DFT results

Crystal  Symmetry  Case  Theory  Remark  Result
TiAl3  I4/mmm  cleavage on the (110) plane, D022 structure, cut between atomic planes 1.35 Å apart, with Al outermost on one side and Ti and Al on the other  r²SCAN  -  density of broken bonds 51.9 per nm²; longitudinal elastic stiffness along the plane's normal 292 GPa
TiN  Fm-3m  cleavage on the (311) plane, cut between atomic planes 0.64 Å apart, with N outermost on one side and Ti on the other  r²SCAN  -  density of broken bonds 33.7 per nm²; longitudinal elastic stiffness along the plane's normal 588 GPa
cubic Al3Sc  Pm-3m  (111) cleavage, L12 structure, cut between atomic planes 2.36 Å apart, with Al and Sc outermost on both sides  r²SCAN  -  density of broken bonds 41.6 per nm²; longitudinal elastic stiffness along the plane's normal 211 GPa
TiC  Fm-3m  cleavage on the (111) plane, cut between atomic planes 1.25 Å apart, with C outermost on one side and Ti on the other  r²SCAN  -  density of broken bonds 37.0 per nm²; longitudinal elastic stiffness along the plane's normal 515 GPa
hexagonal GaN  P6_3mc  (11-20) cleavage, hexagonal wurtzite, split between atomic layers originally 1.59 Å apart, Ga and N in both surface layers  r²SCAN  -  density of broken bonds 14.0 per nm²; longitudinal elastic stiffness along the plane's normal 358 GPa
tetragonal MgF2  P4_2/mnm  (100) cleavage, rutile structure, cleaved between atomic layers 0.49 Å apart, both surfaces F-terminated  r²SCAN  -  density of broken bonds 14.3 per nm²; longitudinal elastic stiffness along the plane's normal 148 GPa
hexagonal AlN  P6_3mc  (10-10) cleavage, hexagonal wurtzite, split between atomic layers originally 1.79 Å apart, Al and N in both surface layers  r²SCAN  -  density of broken bonds 12.9 per nm²; longitudinal elastic stiffness along the plane's normal 412 GPa
Cu  Fm-3m  cleavage on the (210) plane, cut between atomic planes 0.80 Å apart  r²SCAN  -  density of broken bonds 70.0 per nm²; longitudinal elastic stiffness along the plane's normal 242 GPa
cubic Si  Fd-3m  (111) cleavage, bulk interplanar distance at the cut d = 2.36 Å  r²SCAN  -  density of broken bonds 7.8 per nm²; longitudinal elastic stiffness along the plane's normal 208 GPa
orthorhombic TiSi2  Fddd  (101) cleavage, C54 phase, b < a < c, cleaved at the 1.03 Å interlayer spacing, both surfaces Si-terminated  r²SCAN  -  density of broken bonds 49.4 per nm²; longitudinal elastic stiffness along the plane's normal 278 GPa
trigonal La2O3  P-3m1  (0001) cleavage, A-type structure, cut between atomic planes 1.79 Å apart, with O outermost on both sides  r²SCAN  -  density of broken bonds 14.9 per nm²; longitudinal elastic stiffness along the plane's normal 134 GPa
Co  Fm-3m  cleavage on the (111) plane, cut between atomic planes 2.00 Å apart  GGA-PBEsol  -  density of broken bonds 57.6 per nm²; longitudinal elastic stiffness along the plane's normal 473 GPa
rhombohedral Bi  R-3m  (0001) cleavage, structure type A7, atomic plane spacing at the cut: 2.53 Å  r²SCAN  -  density of broken bonds 16.9 per nm²; longitudinal elastic stiffness along the plane's normal 24 GPa
cubic BN  F-43m  (110) cleavage, separated between two adjacent mixed B–N layers, originally 1.28 Å apart  r²SCAN  -  density of broken bonds 21.7 per nm²; longitudinal elastic stiffness along the plane's normal 961 GPa
tetragonal MoSi2  I4/mmm  (100) cleavage, C11b structure, cleaved between layers 1.60 Å apart, both surfaces terminated by Mo and Si  r²SCAN  -  density of broken bonds 47.9 per nm²; longitudinal elastic stiffness along the plane's normal 422 GPa
PbS  Fm-3m  cleavage on the (110) plane, cut between atomic planes 2.11 Å apart, with Pb and S outermost on both sides  r²SCAN  -  density of broken bonds 15.8 per nm²; longitudinal elastic stiffness along the plane's normal 98 GPa
cubic CaF2  Fm-3m  (111) cleavage, C1 (fluorite) structure, split across an interplanar gap of 1.57 Å, exposing fluorine on each side  r²SCAN  -  density of broken bonds 39.1 per nm²; longitudinal elastic stiffness along the plane's normal 137 GPa
Ru  Fm-3m  cleavage on the (110) plane, cut between atomic planes 1.34 Å apart  r²SCAN  -  density of broken bonds 59.2 per nm²; longitudinal elastic stiffness along the plane's normal 630 GPa
cubic TaC  Fm-3m  (111) cleavage, cleavage between adjacent C and Ta planes spaced 1.29 Å apart  r²SCAN  -  density of broken bonds 34.8 per nm²; longitudinal elastic stiffness along the plane's normal 596 GPa
cubic HfN  Fm-3m  (100) cleavage, separated between two adjacent mixed Hf–N layers, originally 2.26 Å apart  r²SCAN  -  density of broken bonds 19.6 per nm²; longitudinal elastic stiffness along the plane's normal 643 GPa
RuSi  Pm-3m  cleavage on the (110) plane, cut between atomic planes 2.06 Å apart, with Ru and Si outermost on both sides  r²SCAN  -  density of broken bonds 66.7 per nm²; longitudinal elastic stiffness along the plane's normal 419 GPa
rhombohedral LiNbO3  R3c  (11-20) cleavage, LiNbO3-type structure, a corrugated cut whose sides interlock by 0.73 Å, with O outermost on both sides  r²SCAN  this cut was chosen for its relaxed work, and a flat one may break fewer bonds  density of broken bonds 29.1 per nm²
Ir  Fm-3m  cleavage on the (310) plane, cut between atomic planes 0.61 Å apart  r²SCAN  -  density of broken bonds 59.9 per nm²; longitudinal elastic stiffness along the plane's normal 665 GPa